Simulation summary

crystal  system  method  remark  result
amorphous In-Zn oxide (In:Zn = 1:5)  Zn atom (bonded to 4 O; 3.37 Å from the defect) at interstitial H (charge -1; as a hydroxyl; nearest metals Zn at 2.4 Å, Zn at 2.4 Å, Zn at 2.4 Å, Zn at 2.6 Å and Zn at 2.7 Å)  r2SCAN meta-GGA  such values missed their lab check; a learned potential made the glass; metals trap two of the electrons, and in HSE06 such forms are almost never as stable as charge +1; includes a lasting rearrangement of the glass  ⁶⁷Zn quadrupole coupling constant (C_Q) 21.8 MHz; η (EFG) 0.83
a-GaZnO (Ga:Zn = 1:2)  Zn atom (bonded to 3 O and 1 H; to 4 O without the defect; 1.90 Å from the defect) at an O vacancy holding one H (charge -1; as H on metal; the missing O was bonded to 1 Ga and 3 Zn; nearest metals Zn at 1.8 Å, Zn at 1.9 Å, Ga at 2.3 Å, Zn at 2.4 Å and Zn at 3.3 Å)  HSE06 on r2SCAN geometries  such values missed their lab check; a learned potential made the glass; metals trap two of the electrons, and in HSE06 such forms are almost never as stable as charge +1; includes a lasting rearrangement of the glass  ⁶⁷Zn quadrupole coupling constant (C_Q) 32.3 MHz
a-GaZnO (Ga:Zn = 1:5)  Zn atom (bonded to 4 O; 3.00 Å from the defect) at an O vacancy (charge 0; the missing O was bonded to 2 Ga and 1 Zn; nearest metals Ga at 1.5 Å, Ga at 1.5 Å, Zn at 2.1 Å, Zn at 3.0 Å and Zn at 3.4 Å)  HSE06 on r2SCAN geometries  such values missed their lab check; a learned potential made the glass  ⁶⁷Zn quadrupole coupling constant (C_Q) 46.9 MHz
amorphous indium gallium zinc oxide with an atomic ratio of In:Ga:Zn = 5:1:3  Zn atom (bonded to 4 O at 1.90 to 1.99 Å), quenched structure 6, no defects  LAK on r2SCAN geometries  such values missed their lab check; a learned potential made the glass  ⁶⁷Zn quadrupole coupling constant (C_Q) -16.2 MHz
amorphous In-Zn oxide (In:Zn = 1:2)  Zn atom (bonded to 4 O; 3.68 Å from the defect) at an O vacancy (charge 0; the missing O was bonded to 2 In and 2 Zn; nearest metals In at 1.8 Å, Zn at 1.8 Å, Zn at 2.5 Å, In at 2.7 Å and Zn at 3.1 Å)  LAK on r2SCAN geometries  such values missed their lab check; a learned potential made the glass  ⁶⁷Zn quadrupole coupling constant (C_Q) 25.0 MHz
amorphous indium gallium zinc oxide with an atomic ratio of In:Ga:Zn = 1:3:2  Zn atom (bonded to 4 O; 3.86 Å from the defect) at an O vacancy holding one H (charge -1; as H on metal; the missing O was bonded to 2 Ga and 1 Zn; nearest metals Ga at 1.5 Å, Ga at 1.6 Å, Zn at 2.0 Å, Ga at 3.5 Å and Zn at 3.5 Å)  r2SCAN meta-GGA  such values missed their lab check; a learned potential made the glass; metals trap two of the electrons, and in HSE06 such forms are almost never as stable as charge +1  ⁶⁷Zn quadrupole coupling constant (C_Q) 22.4 MHz; η (EFG) 0.81
amorphous In-Ga-Zn oxide (In:Ga:Zn = 5:1:6)  Zn atom (neighbours O at 1.97, 2.00 and 2.08 Å; H at 1.66 Å; nearest metal Zn at 3.00 Å; 1.66 Å from the defect) at an O vacancy holding one H (charge -1; as H on metal; the missing O was bonded to 1 In, 1 Ga and 2 Zn; nearest metals Ga at 1.5 Å, Zn at 1.9 Å, In at 2.0 Å, Zn at 2.7 Å and Zn at 2.8 Å)  HSE06 on r2SCAN geometries  such values missed their lab check; a learned potential made the glass; it may ionize in a larger cell; metals trap two of the electrons, and in HSE06 such forms are almost never as stable as charge +1  ⁶⁷Zn quadrupole coupling constant (C_Q) 6.9 MHz; η (EFG) 0.16
a-GaZnO (Ga:Zn = 1:1)  Zn atom (bonded to 4 O at 1.93 to 2.00 Å), quenched structure 8, no defects  r2SCAN with semicore states  such values missed their lab check; a learned potential made the glass  ⁶⁷Zn quadrupole coupling constant (C_Q) 18.2 MHz
amorphous In-Zn oxide (In:Zn = 1:3)  Zn atom (bonded to 4 O at 1.95 to 2.03 Å), defect-free, quenched sample 6  r2SCAN with semicore states  such values missed their lab check; a learned potential made the glass  ⁶⁷Zn quadrupole coupling constant (C_Q) -21.9 MHz
amorphous In-Ga-Zn oxide (In:Ga:Zn = 2:3:1)  Zn atom (bonded to 5 O; 2.94 Å from the defect) at an O vacancy (charge 0; the missing O was bonded to 2 In and 2 Ga; nearest metals Ga at 1.6 Å, In at 1.8 Å, In at 2.5 Å, Ga at 2.8 Å and Zn at 2.9 Å)  LAK on r2SCAN geometries  such values missed their lab check; a learned potential made the glass  ⁶⁷Zn quadrupole coupling constant (C_Q) -7.9 MHz
amorphous indium gallium zinc oxide with an atomic ratio of In:Ga:Zn = 1:1:2  Zn atom (bonded to 4 O; to 5 O without the defect; 2.61 Å from the defect) at interstitial H (charge -1; as a hydroxyl; nearest metals Zn at 2.5 Å, Zn at 2.6 Å, Zn at 2.6 Å, Zn at 2.6 Å and In at 2.7 Å)  r2SCAN meta-GGA  such values missed their lab check; a learned potential made the glass; it may ionize in a larger cell; metals trap two of the electrons, and in HSE06 such forms are almost never as stable as charge +1; includes a lasting rearrangement of the glass; the sign means little, as η is near 1  ⁶⁷Zn quadrupole coupling constant (C_Q) 22.5 MHz; η (EFG) 0.92
amorphous indium gallium zinc oxide with an atomic ratio of In:Ga:Zn = 2:1:3  Zn atom (bonded to 4 O and 1 H; to 4 O without the defect; 1.86 Å from the defect) at interstitial H (charge -1; as H on metal; nearest metals Zn at 1.7 Å, Zn at 1.9 Å, Zn at 2.5 Å, Zn at 2.8 Å and Zn at 3.1 Å)  HSE06 on r2SCAN geometries  such values missed their lab check; a learned potential made the glass; usually not the lowest form at this charge; includes a lasting rearrangement of the glass  ⁶⁷Zn quadrupole coupling constant (C_Q) 18.2 MHz